Simulation summary

HSE06 gives a (010) film of Mg2PtAg3O6 (about 14 Å thick ({11-20} on the underlying hexagonal axes), with Sr for the outermost Mg) an electron work function of 3.5 eV.
r2SCAN predicts that Ir2Cu3Al3(11-20) surface [P3m1] (thickness t = 6.2 Å) has an electron work function of 4.7 eV.